DFT results

Q: What does vdW-DF-cx give for a neutral Mg vacancy (V_Mg) in rhombohedral Cu3NiMg2 (R-3m) (24-atom cell, chemical potentials of the pure elements) (remark: doubtful: it includes the strain energy of another functional's geometry)?
A: The E_f is 2.20 eV.

Task: estimate the PET-OMat-S (machine-learned potential) result for a neutral Ni vacancy (V_Ni) (next to 4 Ni and 8 Pt) in monoclinic GaNi3Pt4 (C2/m) (32-atom cell, chemical potentials of the pure elements).
Answer: E_f 0.98 eV